First-principles data

## low-density amorphous InGaZnO$_4$ (5.53 g/cm³), H atom (neighbours In at 1.91 Å (which has 5 O), In at 2.00 Å (4 O), In at 2.32 Å (4 O); nearest O at 2.38 and 2.46 Å) at an O vacancy holding two H (charge +2; as one H on metal and a hydroxyl; the missing O was bonded to 4 In; nearest metals In at 2.3 Å, In at 2.3 Å, In at 2.3 Å, In at 2.6 Å and Ga at 3.6 Å)
HSE06 on r2SCAN geometries results
remark: such values missed their lab check, which had only other elements; a learned potential made the glass
²H quadrupolar coupling constant (C_Q): 0.031 MHz
η$_Q$: 0.54

## Ir growth on Ir(111) by thermal ALD, half-cycle A: IrCl3, half-cycle B: CH3CH(CH3)OH, doses: 10 Pa for 2 s then 100 Pa for 10 s, with 5 s purges
a mean-field microkinetic model on optB88-vdW//rev-vdW-DF2 (worse than guessing on published processes) results
remark: this model missed its lab check; no growth of Ir; that may be false, as this functional puts deposition too far uphill
net per-cycle Ir growth at 100 °C: 0.00 atoms/nm²
net per-cycle Ir growth at 200 °C: 0.15 atoms/nm²